Calculated properties

Q: What does SCAN+rVV10 give for Li2GaBTe4 [I-4] (remark: doubtful: it includes the strain energy of another functional's geometry)?
A: The E_f is -0.45 eV per atom.

Q: What does B3PW91 give for Mg2CdS2Se [Cmc21]?
A: The computed band gap Eg is 3.71 eV.

Task: estimate the PET-OMat-S+D3(BJ) (machine-learned potential) result for orthorhombic BiZnSr2As [Cmc21].
Answer: G_VRH 25.66 GPa, VRH-averaged elastic modulus E 62.35 GPa, Poisson's ratio (Voigt–Reuss–Hill average) 0.215, polycrystalline P-wave velocity 3.496 km/s, transverse wave speed cT in a polycrystalline solid 2.107 km/s and Debye temperature (elastic) 222.9 K

Task: estimate the r2SCAN result for rhombohedral Ag2AuCo [R3m].
Answer: minimum optical phonon frequency ω_min at the Γ point (imaginary modes negative) 44.99 cm-1

Q: What does HSEsol give for Hf5BN4 [I4/m] (at 1.5 GPa)?
A: The near-Fermi-level density of states (DOS, window half-width ≈ 0.2 eV) is 0.208 states/eV per atom.

Q: What does HSE06 give for cubic IrNbTaV [F-43m] (remark: doubtful)?
A: The mean carrier speed at the Fermi energy is 3.134 10⁵ m/s.

Q: What does r2SCAN give for trigonal AlCo2Si2 [P-3m1] (+3% biaxial strain parallel to (0001))?
A: The out-of-plane strain normal to (0001) is -1.303 %.

Q: What does r2SCAN+rVV10 give for MoRu4Co [R3]?
A: The V/N is 13.2 Å3/atom.